Calculated properties

With r²SCAN ΔSCF, we obtain for an In atom (neighbours O at 2.05, 2.11, 2.16, 2.20, 2.23 and 2.37 Å; nearest metal Zn at 2.97 Å) in amorphous InGaZnO4 of low density (5.53 g/cm³) (defect-free, quenched sample 7) (remark: not checked against measurements; a learned potential made the glass) a core-level In 3d binding-energy shift (relative to its element's mean in the defect-free film) of -0.07 eV.